Computed values

| compound | system | theory | remark | result |
|---|---|---|---|---|
| In substituting for one Ti atom at a depth of 4.2 Å in Al-terminated γ-TiAl(110) | planes indexed using the cell with four atoms | rev-vdW-DF2 | - | height of In above the clean surface's top atoms -4.11 Å; displacement of In from the lattice site 0.05 Å; distance from In to the nearest Ti 2.78 Å; distance from In to the nearest Al 2.91 Å; Bader charge of In -0.83 e; largest displacement of a host atom 0.10 Å |
| substitutional In at a site 2.1 Å below the Mo(110) surface | - | rev-vdW-DF2 | - | height of In above the clean surface's top atoms -2.11 Å; displacement of In from the lattice site 0.01 Å; distance from In to the nearest Mo 2.80 Å; Bader charge of In -0.02 e; largest displacement of a host atom 0.18 Å |
| In_Co defect 2.1 Å beneath the Al/Co-terminated (110) surface of CoAl | - | rev-vdW-DF2 | metastable, as a structure with a displaced host atom lies over 1 eV lower | height of In above the clean surface's top atoms -1.85 Å; displacement of In from the lattice site 0.29 Å; distance from In to the nearest Al 2.61 Å; distance from In to the nearest Co 2.62 Å; Bader charge of In -0.53 e; largest displacement of a host atom 0.50 Å |
| C54-TiSi2(111) slab with one In atom substituted at the Ti site 4.7 Å below its Si-terminated surface | a < b < c setting | rev-vdW-DF2 | the clean surface is partly reconstructed | height of In above the clean surface's top atoms -4.77 Å; displacement of In from the lattice site 0.09 Å; distance from In to the nearest Si 2.67 Å; distance from In to the nearest Ti 3.11 Å; Bader charge of In 0.28 e; largest displacement of a host atom 0.28 Å |
| In_Ni substitutional defect 0.7 Å beneath the Ni-terminated (100) surface of δ-Ni2Si | lattice constants ordered b < a < c, indium displaced from the site upon relaxation | rev-vdW-DF2 | - | height of In above the clean surface's top atoms 0.89 Å; displacement of In from the lattice site 1.57 Å; distance from In to the nearest Ni 2.66 Å; distance from In to the nearest Si 2.70 Å; Bader charge of In 0.37 e; largest displacement of a host atom 0.23 Å |
| In in place of one Si atom 2.5 Å below the Si-terminated tetragonal MoSi2(112) surface | - | rev-vdW-DF2 | - | height of In above the clean surface's top atoms -2.38 Å; displacement of In from the lattice site 0.11 Å; distance from In to the nearest Si 2.62 Å; distance from In to the nearest Mo 2.71 Å; Bader charge of In 0.23 e; largest displacement of a host atom 0.36 Å |